Simulation summary

Task: estimate the harmonic transition-state theory on RPBE//rev-vdW-DF2 result for the reaction BHN(C(CH3)(NCH3))(CH3)* → BN(C(CH3)(NCH3))(CH3)* + H* on Ru(0001).
Answer: 200 °C forward rate constant, log10(k/s⁻¹) 11.6, 300 °C forward rate constant, log10(k/s⁻¹) 12.0, 400 °C forward rate constant, log10(k/s⁻¹) 12.2 and 300 °C reverse rate constant per site at unit coverages, log10(k/s⁻¹) 6.0

Q: What does harmonic transition-state theory on RPBE//rev-vdW-DF2 give for the reaction CHNH2* → NH2* + CH* on Mo(110)?
A: The 200 °C forward rate constant, log10(k/s⁻¹) is 7.8, the 300 °C forward rate constant, log10(k/s⁻¹) is 8.9, the 400 °C forward rate constant, log10(k/s⁻¹) is 9.6 and the 300 °C reverse rate constant per site at unit coverages, log10(k/s⁻¹) is -3.8.